Simulation summary

A ruthenium-on-vanadium substitution in CV2 [P-3m1] (1 in 18) was studied in r²SCAN (remark: doubtful: the average over energy may be far from the value at the Fermi level itself, and can even change the other way), where its average DOS within approximately ±0.4 eV of the Fermi level equals 0.534 states/eV per atom. Within PBEsol, Ti2V13W12 [Cm] (far pair) is found to have an average DOS within approximately ±0.4 eV of the Fermi level of 1.065 states/eV per atom. A neutral missing palladium atom (site 3 of 4) in Ca2Pd9Bi [P4/mmm] (24-atom cell) was studied in PBEsol, where its average DOS within approximately ±0.4 eV of the Fermi level equals 0.597 states/eV per atom. Within r²SCAN, a platinum-on-vanadium substitution in C15 TaV2 (1 in 16) is found to have an average DOS within approximately ±0.4 eV of the Fermi level of 0.676 states/eV per atom. Within r²SCAN, a bismuth-on-sulfur substitution (site 4 of 4) in WVS2Se2 [P1] (1 in 8) (remark: doubtful: the cells may differ in a second way, such as a distortion that only some of them made, so their differences needn't come from the stated change) is found to have an average DOS within approximately ±0.4 eV of the Fermi level of 0.489 states/eV per atom. A bismuth-on-cobalt substitution in Mn2CoGe [F-43m] (1 in 8) was studied in r²SCAN (remark: doubtful: the run may have ended in a false, metastable or unconverged electronic or spin state), where its average DOS within approximately ±0.4 eV of the Fermi level equals 0.548 states/eV per atom, its spin polarization P close to the Fermi level equals -20.38 %, its net spin magnetisation per cell equals 60.52 Bohr magnetons and its maximum local spin moment equals 3.926 Bohr magnetons. A neutral missing nickel atom in Sr3Ni4Sb4 [I-42m] (33-atom cell) was studied in HISS, where its average DOS within approximately ±0.4 eV of the Fermi level equals 0.347 states/eV per atom. An antimony-on-silicon substitution in WTi2C2Si [P6_3/mmc] (1 in 8) was studied in OFR2, where its average DOS within approximately ±0.4 eV of the Fermi level equals 0.472 states/eV per atom. Within PBEsol, a neutral Ti-on-Sb antisite (site 2 of 2) in Ti11Sb5 [C2] (32-atom cell) is found to have an average DOS within approximately ±0.4 eV of the Fermi level of 1.069 states/eV per atom. Within MS-B86bl, a silicon-on-antimony substitution in Y6FeSb2 [P-62m] (1 in 6) is found to have an average DOS within approximately ±0.4 eV of the Fermi level of 0.935 states/eV per atom, a net spin magnetisation per cell of 0.001 Bohr magnetons and a maximum local spin moment of 2.036 Bohr magnetons. Within r2SCAN+SOC, MgPtCu4 [F-43m] is found to have an average DOS within approximately ±0.4 eV of the Fermi level of 0.351 states/eV per atom. Zn substituting for In in Ag5In2Sn [Pmmm] (12.5% Zn) was studied in MS0, where its average DOS within approximately ±0.4 eV of the Fermi level equals 0.296 states/eV per atom.